| formula | space group | system | theory | remark | mean phonon-defect scattering rate at 3 THz (force-constant perturbation only) [ns⁻¹] | mean phonon-defect scattering rate at 4 THz (force-constant perturbation only) [ns⁻¹] | mean phonon-defect scattering rate at 6 THz (force-constant perturbation only) [ns⁻¹] | mean phonon-defect scattering rate at 8 THz (force-constant perturbation only) [ns⁻¹] | mean phonon-defect scattering rate at 12 THz (force-constant perturbation only) [ns⁻¹] | mean phonon-defect scattering rate at 16 THz (force-constant perturbation only) [ns⁻¹] |
|---|---|---|---|---|---|---|---|---|---|---|
| wurtzite BeO | P63mc | B on O's site, charge -3, no free-carrier scattering, 1e20 defects/cm³ | PBEsol (partly with r2SCAN force constants) + T-matrix and Boltzmann transport | the same calculation in r2SCAN missed its lab check on dopants that give free carriers; the defect's scattering is probably a little low | 2.0 | 7.3 | 59 | 190 | 210 | 260 |